Computed values

With optB88-vdW, we obtain for orthorhombic Cs2RuF2IBr3 [Fmm2] (remark: doubtful: it includes the strain energy of another functional's geometry) an enthalpy of mixing ΔH_mix from the I4/mmm end members Cs2RuF2Br4 and Cs2RuF2I4 of 4.132 meV per atom.